Crystal, System, Theory, Remark, "ΔE_B(In 1s, initial state) with respect to the pristine-film In average [eV]", "In 1s binding energy shift without final-state effects, relative to the same atom in the absence of the defect [eV]"
InGaZnO4 with an amorphous structure, "In atom (bonded to 5 O; to 6 O without the defect; 2.22 Å from the defect) at an O vacancy (charge +2; the missing O was bonded to 3 In and 1 Ga; nearest metals In at 2.2 Å, Ga at 2.2 Å, In at 2.4 Å, In at 2.9 Å and Zn at 3.5 Å)", DFT-r2SCAN, "not checked against measurements; a learned potential made the glass; without the cell's charged background, about 0.2 eV higher per unit of positive charge; with the core hole its sign may differ", 0.00, 0.30